DFT results

compound  system  functional  remark  result
Ti-alloyed polar Pca2₁ ZrO₂ with Ti on 6.25% of cation sites  (001) film, biaxial strain ε = -3%, one Zr₃₀Ti₂O₆₄ quasirandom cell, lowest-lying unconstrained +P to −P path found, 32 f.u.  DFT (LDA)  not checked against measurements; the path passes a structure below both polar states  switching barrier 23.7 meV per formula unit
Sn-alloyed polar Pca2₁ HfO₂ with Sn on 12.5% of cation sites  fully relaxed, one Hf₂₈Sn₄O₆₄ SQS, lowest unconstrained polarization switching pathway found for 32 f.u.  DFT (LDA)  not checked against measurements; the saddle is unconfirmed  switching barrier 86.0 meV per formula unit
polar orthorhombic (Pca21) ZrO₂ with Ba on 3.12% of the cation sites and compensating vacancies on 1.56% of the O sites  stress-free cell, one SQS of composition Zr₃₁BaO₆₃, uniform +P to -P reversal, polar ↔ spacer layers  DFT (r2SCAN)  not checked against measurements  switching barrier 48.9 meV per formula unit; energy of the reversed state relative to the start, with the dopants left in place 25.9 meV per formula unit; spontaneous polarization (half the charge switched along c) 46.2 μC/cm²
Gd-doped wurtzite GaN with Gd on 8.33% of cation sites  (0001) thin film, in-plane biaxial strain -1%, one Ga₄₄Gd₄N₄₈ quasirandom supercell, homogeneous ferroelectric switching along the path through the planar h-BN-like configuration  DFT (PBEsol)  not checked against measurements  switching barrier 528.5 meV per formula unit; energy of the reversed state relative to the start, with the dopants left in place 0.4 meV per formula unit
polar orthorhombic (Pca21) ZrO2 with Ga on 12.5% of the cation sites and F on 6.25% of the anion sites  stress-free, one quasi-random Zr28Ga4O60F4 cell, lowest unconstrained path found for polarization reversal in 32 formula units  r²SCAN+rVV10  not checked against measurements; its saddle is one of uniform reversal  switching barrier 38.6 meV per formula unit
wurtzite Al₀.₇₅Sc₀.₂₅N alloyed with Zn at 8.33% of the metal sites and O at 8.33% of the non-metal sites  fully relaxed, one Al₃₂Sc₁₂Zn₄N₄₄O₄ SQS, lowest unconstrained polarization switching pathway found for 48 f.u.  DFT (r2SCAN)  not checked against measurements  switching barrier 79.0 meV per formula unit
polar o-phase HfO₂ with Zr on 25% of cation sites, the dopants occupying neighbouring cation planes one after another, perpendicular to the Pca2_1 c axis  stress: 0, cell: Hf₂₄Zr₈O₆₄, polarization reversal path: lowest found without constraints, formula units switched: 32  DFT (PBEsol)  not checked against measurements  switching barrier 58.3 meV per formula unit
polar orthorhombic (Pca21) HfO2 with Se on 6.25% of the anion sites  stress: 0, cell: Hf₃₂O₆₀Se₄, polarization reversal path: lowest found without constraints, formula units switched: 32  r²SCAN+rVV10  not checked against measurements; the path passes a structure below both polar states  switching barrier 5.1 meV per formula unit
wurtzite Al0.75Sc0.25N with La on 8.33% of the cation sites  (0001) film at +1% biaxial strain, one quasi-random Al32Sc12La4N48 cell, lowest unconstrained path found for polarization reversal in 48 formula units  DFT (PBEsol)  not checked against measurements  switching barrier 53.0 meV per formula unit
B-doped wurtzite GaN with B on 8.33% of cation sites  (0001) thin film, in-plane biaxial strain +3%, one Ga₄₄B₄N₄₈ quasirandom supercell, homogeneous ferroelectric switching along the path through the planar h-BN-like configuration  DFT (r2SCAN)  not checked against measurements  switching barrier 381.6 meV per formula unit; energy of the reversed state relative to the start, with the dopants left in place -0.1 meV per formula unit
wurtzite-structure Al₀.₇₅Sc₀.₂₅N containing 8.33 at.% zinc and 8.33 at.% silicon relative to total cations  fully relaxed, one Al₂₈Sc₁₂Si₄Zn₄N₄₈ SQS, uniform switching through the layered hexagonal (P6_3/mmc) structure  DFT (LDA)  not checked against measurements  switching barrier 112.0 meV per formula unit; energy of the reversed state relative to the start, with the dopants left in place 8.0 meV per formula unit; spontaneous polarization (half the charge switched along c) 117.7 μC/cm²
polar orthorhombic (Pca21) Hf₀.₅Zr₀.₅O₂ with Ga on 6.25% of the cation sites and F on 3.12% of the anion sites  zero stress, one Hf₁₅Zr₁₅Ga₂O₆₂F₂ SQS supercell, coherent switching path through the t-phase  DFT (LDA)  not checked against measurements; the tetragonal structure is distorted  switching barrier 49.7 meV per formula unit; energy of the reversed state relative to the start, with the dopants left in place 24.8 meV per formula unit; spontaneous polarization (half the charge switched along c) 49.6 μC/cm²
In-doped wurtzite Al₀.₇₅Sc₀.₂₅N with In on 2.08% of cation sites  fully relaxed, one Al₃₅Sc₁₂InN₄₈ SQS, lowest unconstrained polarization switching pathway found for 48 f.u.  DFT (PBEsol)  not checked against measurements  switching barrier 73.9 meV per formula unit
polar orthorhombic (Pca21) HfO₂ with Sb on 18.8% of the cation sites and compensating vacancies on 4.69% of the O sites  stress-free, one Hf₂₆Sb₆O₆₁ SQS, homogeneous ferroelectric reversal, oxygen shifting across the cation planes via the Pbcm phase  DFT (r2SCAN)  not checked against measurements  switching barrier 194.5 meV per formula unit; energy of the reversed state relative to the start, with the dopants left in place 62.9 meV per formula unit; spontaneous polarization (half the charge switched along c) 76.2 μC/cm²
polar orthorhombic (Pca21) ZrO2 with Ce on 12.5% of the cation sites  stress-free, one quasi-random Zr28Ce4O64 cell, uniform polarization reversal with oxygen crossing the cation planes, through Pbcm  HSE06 on r²SCAN+rVV10 geometries  not checked against measurements  switching barrier 162.0 meV per formula unit
HfO₂ in the polar orthorhombic Pca2_1 structure with Sc replacing 6.25% of the cations and O vacancies on 1.56% (compensating) and 1.56% (uncompensated) of the O sites  stress-free, one Hf₃₀Sc₂O₆₂ SQS, homogeneous ferroelectric reversal, oxygen shifting across the cation planes via the Pbcm phase  DFT (PBEsol)  not checked against measurements  switching barrier 164.9 meV per formula unit; energy of the reversed state relative to the start, with the dopants left in place 11.1 meV per formula unit; spontaneous polarization (half the charge switched along c) 67.1 μC/cm²
polar orthorhombic (Pca21) Hf₀.₅Zr₀.₅O₂ with Y on 6.25% of the cation sites and F on 3.12% of the anion sites  zero stress, one Hf₁₅Zr₁₅Y₂O₆₂F₂ SQS supercell, coherent switching path through the t-phase  HSE06 on r²SCAN+rVV10 geometries  not checked against measurements  switching barrier 58.2 meV per formula unit
polar orthorhombic (Pca21) Hf₀.₅Zr₀.₅O₂ with B on 6.25% of the cation sites and compensating vacancies on 1.56% of the O sites  stress-free, one Hf₁₅Zr₁₅B₂O₆₃ SQS, homogeneous ferroelectric reversal, oxygen shifting across the cation planes via the Pbcm phase  DFT (LDA)  not checked against measurements  switching barrier 237.1 meV per formula unit; energy of the reversed state relative to the start, with the dopants left in place 19.2 meV per formula unit; spontaneous polarization (half the charge switched along c) 75.1 μC/cm²
polar orthorhombic (Pca21) HfO2 with Si on 6.25% of the cation sites  (111) film at 0% biaxial strain, one quasi-random Hf30Si2O64 cell, uniform polarization reversal through the tetragonal structure  HSE06 on r²SCAN+rVV10 geometries  not checked against measurements; the tetragonal structure is distorted  switching barrier 22.8 meV per formula unit
wurtzite Al0.75Sc0.25N with Ge on 18.8% of the cation sites and compensating vacancies on 6.25% of the cation sites  stress-free, one quasi-random Al24Sc12Ge9N48 cell, lowest unconstrained path found for polarization reversal in 48 formula units  r²SCAN+rVV10  not checked against measurements  switching barrier 52.5 meV per formula unit
polar orthorhombic (Pca21) HfO2 with Cd on 3.12% of the cation sites and compensating vacancies on 1.56% of the O sites  stress-free, one quasi-random Hf31CdO63 cell, uniform polarization reversal with the polar and spacer layers swapping roles  HSE06 on r²SCAN+rVV10 geometries  not checked against measurements; may be too low, as this method's own top may lie elsewhere; another path to the same state is lower  switching barrier 57.2 meV per formula unit
polar orthorhombic (Pca21) HfO2 with Zr on 75% of the cation sites, with the dopants filling adjacent cation planes in turn, normal to the polar phase's a axis  stress-free, Zr24Hf8O64 cell, uniform polarization reversal through the tetragonal structure  DFT (PBEsol)  not checked against measurements  switching barrier 49.6 meV per formula unit; energy of the reversed state relative to the start, with the dopants left in place 0.1 meV per formula unit; spontaneous polarization (half the charge switched along c) 54.5 μC/cm²
Mg-doped wurtzite ZnO with Mg on 41.7% of cation sites  fully relaxed, one Zn₂₈Mg₂₀O₄₈ SQS, lowest unconstrained polarization switching pathway found for 48 f.u.  DFT (PBEsol)  not checked against measurements; its saddle is one of uniform reversal  switching barrier 46.1 meV per formula unit
B-doped wurtzite Al₀.₇₅Sc₀.₂₅N with B on 12.5% of cation sites  fully relaxed, one Al₃₀Sc₁₂B₆N₄₈ SQS, lowest unconstrained polarization switching pathway found for 48 f.u.  DFT (PBEsol)  not checked against measurements  switching barrier 38.4 meV per formula unit
wurtzite GaN with Zn on 18.8% of the cation sites and compensating vacancies on 6.25% of the N sites  stress-free, one quasi-random Ga39Zn9N45 cell, lowest unconstrained path found for polarization reversal in 48 formula units  HSE06 on r²SCAN+rVV10 geometries  not checked against measurements  switching barrier 86.7 meV per formula unit
Pca21-phase HfO₂ with Mo on 6.25% and vacancies on 3.12% of the cation sites, the vacancies compensating the dopant charge  zero stress, one Hf₂₉Mo₂O₆₄ SQS supercell, coherent switching path through the t-phase  DFT (r2SCAN)  not checked against measurements; the tetragonal structure is distorted  switching barrier 55.5 meV per formula unit; energy of the reversed state relative to the start, with the dopants left in place 5.2 meV per formula unit; spontaneous polarization (half the charge switched along c) 50.9 μC/cm²
In-doped wurtzite GaN with In on 41.7% of cation sites  fully relaxed, one Ga₂₈In₂₀N₄₈ SQS, uniform switching through the layered hexagonal (P6_3/mmc) structure  HSE06 on r²SCAN+rVV10 geometries  not checked against measurements  switching barrier 409.9 meV per formula unit
polar o-Hf₀.₅Zr₀.₅O₂ co-doped on the cation sublattice with Sc (12.5%) and Ta (12.5%)  stress-free cell, one SQS of composition Hf₁₂Zr₁₂Sc₄Ta₄O₆₄, uniform +P to -P reversal, polar ↔ spacer layers  DFT (PBEsol)  not checked against measurements; another path to the same state is lower  switching barrier 77.6 meV per formula unit
wurtzite ZnO with Sr on 16.7% of the cation sites  stress-free, one quasi-random Zn40Sr8O48 cell, uniform polarization reversal through the layered hexagonal structure  DFT (PBEsol)  not checked against measurements  switching barrier 131.8 meV per formula unit; energy of the reversed state relative to the start, with the dopants left in place 5.2 meV per formula unit; spontaneous polarization (half the charge switched along c) 76.2 μC/cm²
wurtzite-structure ZnO containing 16.7 at.% sodium and 16.7 at.% aluminum relative to total cations  fully relaxed, one Zn₃₂Na₈Al₈O₄₈ SQS, lowest unconstrained polarization switching pathway found for 48 f.u.  HSE06 on r²SCAN+rVV10 geometries  not checked against measurements  switching barrier 40.6 meV per formula unit
polar orthorhombic (Pca21) HfO2 with Ce on 6.25% of the cation sites  (111) film at +2% biaxial strain, one quasi-random Hf30Ce2O64 cell, uniform polarization reversal with oxygen crossing the cation planes, through Pbcm  r²SCAN+rVV10  not checked against measurements  switching barrier 176.7 meV per formula unit; energy of the reversed state relative to the start, with the dopants left in place -6.1 meV per formula unit; spontaneous polarization (half the charge switched along c) 72.8 μC/cm²; spontaneous polarization (normal to the film) 41.5 μC/cm²
Y-doped wurtzite AlN with Y on 16.7% of cation sites  (0001) film, biaxial strain ε = -2%, one Al₄₀Y₈N₄₈ quasirandom cell, lowest-lying unconstrained +P to −P path found, 48 f.u.  DFT (LDA)  not checked against measurements  switching barrier 67.5 meV per formula unit